{"compound": "Nb6C2N", "space_group": "P312", "method": "PBEsol", "energy of formation [eV/atom]": -0.74}